{"formula": "amorphous In-Ga oxide (In:Ga = 1:5)", "case": "O atom (bonded to 1 In and 2 Ga; 3.96 Å from the defect) at an O vacancy holding one H (charge -1; as H on metal; the missing O was bonded to 3 Ga; nearest metals Ga at 1.8 Å, Ga at 1.8 Å, Ga at 2.6 Å, Ga at 3.4 Å and Ga at 3.5 Å)", "xc": "DFT-r2SCAN", "remark": "such values missed their lab check; a learned potential made the glass; metals trap two of the electrons, and in HSE06 such forms are almost never as stable as charge +1; includes a lasting rearrangement of the glass", "¹⁷O C_Q [MHz]": 5.26, "electric field gradient asymmetry parameter": 0.63}
{"formula": "amorphous gallium zinc oxide with an atomic Ga:Zn ratio of 1:5", "case": "O atom (bonded to 4 Zn at 1.93 to 2.02 Å), quenched sample no. 5, free of defects", "xc": "LAK on r2SCAN geometries", "remark": "such values missed their lab check; a learned potential made the glass", "¹⁷O C_Q [MHz]": 1.83}
{"formula": "amorphous gallium zinc oxide with an atomic Ga:Zn ratio of 2:1", "case": "O atom (bonded to 2 Ga and 2 Zn; 3.64 Å from the defect) at an O vacancy (charge 0; the missing O was bonded to 2 Ga and 1 Zn; nearest metals Zn at 1.6 Å, Ga at 1.7 Å, Ga at 2.4 Å, Ga at 3.1 Å and Ga at 3.2 Å)", "xc": "LAK on r2SCAN geometries", "remark": "such values missed their lab check; a learned potential made the glass", "¹⁷O C_Q [MHz]": 1.62}
{"formula": "amorphous In-Ga-Zn oxide (In:Ga:Zn = 1:4:1)", "case": "O atom (bonded to 3 Ga; 2.59 Å from the defect) at interstitial H (charge -1; as a hydroxyl; nearest metals Zn at 2.4 Å, Ga at 2.4 Å, Ga at 2.4 Å, Ga at 2.5 Å and Ga at 2.7 Å)", "xc": "LAK on r2SCAN geometries", "remark": "such values missed their lab check; a learned potential made the glass; metals trap two of the electrons, and in HSE06 such forms are almost never as stable as charge +1; includes a lasting rearrangement of the glass", "¹⁷O C_Q [MHz]": 6.56}
{"formula": "amorphous indium zinc oxide with an atomic In:Zn ratio of 1:5", "case": "O atom (bonded to 3 Zn at 1.93 to 1.96 Å), quenched sample no. 4, free of defects", "xc": "r2SCAN with semicore states", "remark": "such values missed their lab check; a learned potential made the glass; the sign means little, as η is near 1", "¹⁷O C_Q [MHz]": 4.26}
{"formula": "amorphous indium zinc oxide with an atomic In:Zn ratio of 1:3", "case": "O atom (bonded to 3 In; 2.57 Å from the defect) at interstitial H (charge -1; as a hydroxyl; nearest metals In at 2.4 Å, In at 2.5 Å, Zn at 2.6 Å, Zn at 2.8 Å and In at 3.0 Å)", "xc": "HSE06 on r2SCAN geometries", "remark": "such values missed their lab check; a learned potential made the glass; it may ionize in a larger cell; metals trap two of the electrons, and in HSE06 such forms are almost never as stable as charge +1", "¹⁷O C_Q [MHz]": 4.46}
{"formula": "amorphous In-Zn oxide (In:Zn = 1:2)", "case": "O atom (bonded to 2 In and 2 Zn; 3.81 Å from the defect) at interstitial H (charge -1; as H on metal; nearest metals Zn at 1.6 Å, Zn at 1.8 Å, Zn at 2.5 Å, In at 2.9 Å and Zn at 3.3 Å)", "xc": "DFT-r2SCAN", "remark": "such values missed their lab check; a learned potential made the glass; usually not the lowest form at this charge", "¹⁷O C_Q [MHz]": 2.07, "electric field gradient asymmetry parameter": 0.42}
{"formula": "amorphous multicomponent oxide with In, Ga and Zn cations in a mole ratio of 2:1:1", "case": "O atom (bonded to 1 In and 2 Ga; 3.71 Å from the defect) at an O vacancy holding two H (charge 0; as two H on metals; the missing O was bonded to 1 In, 2 Ga and 1 Zn; nearest metals Ga at 1.7 Å, Zn at 1.8 Å, In at 2.2 Å, Ga at 3.1 Å and In at 3.7 Å)", "xc": "HSE06 on r2SCAN geometries", "remark": "such values missed their lab check; a learned potential made the glass", "¹⁷O C_Q [MHz]": -4.63}
{"formula": "a-InGaZnO4 model prepared by cooling at 3 K/ps", "case": "O atom (bonded to 1 In, 1 Ga and 2 Zn; to 1 In and 2 Zn without the defect; 3.61 Å from the defect) at interstitial H (charge +1; as a hydroxyl; nearest metals Ga at 2.3 Å, Ga at 2.6 Å, In at 2.8 Å, Zn at 2.9 Å and In at 3.0 Å)", "xc": "LAK on r2SCAN geometries", "remark": "such values missed their lab check; a learned potential made the glass; includes a lasting rearrangement of the glass", "¹⁷O C_Q [MHz]": 2.14}
{"formula": "amorphous In-Ga-Zn oxide (In:Ga:Zn = 1:2:1)", "case": "O atom (bonded to 1 In and 2 Ga; 2.57 Å from the defect) at an O vacancy holding one H (charge +1; as H on metal; the missing O was bonded to 1 In and 2 Ga; nearest metals Ga at 1.7 Å, In at 2.7 Å, Ga at 2.9 Å, Ga at 3.0 Å and Zn at 3.1 Å)", "xc": "HSE06 on r2SCAN geometries", "remark": "such values missed their lab check; a learned potential made the glass", "¹⁷O C_Q [MHz]": 5.85}
{"formula": "amorphous In-Ga oxide (In:Ga = 1:2)", "case": "O atom (bonded to 2 In and 1 Ga; 3.77 Å from the defect) at interstitial H (charge +1; as a hydroxyl; nearest metals Ga at 2.4 Å, Ga at 2.5 Å, In at 2.5 Å, Ga at 2.6 Å and In at 2.8 Å)", "xc": "DFT-r2SCAN", "remark": "such values missed their lab check; a learned potential made the glass", "¹⁷O C_Q [MHz]": 4.24, "electric field gradient asymmetry parameter": 0.58}
{"formula": "amorphous gallium zinc oxide with an atomic Ga:Zn ratio of 5:1", "case": "O atom (bonded to 3 Ga; 2.60 Å from the defect) at interstitial H (charge -1; as H on metal; nearest metals Ga at 1.5 Å, Ga at 2.5 Å, Ga at 2.8 Å, Ga at 2.9 Å and Ga at 2.9 Å)", "xc": "LAK on r2SCAN geometries", "remark": "such values missed their lab check; a learned potential made the glass; usually not the lowest form at this charge; includes a lasting rearrangement of the glass", "¹⁷O C_Q [MHz]": 5.96}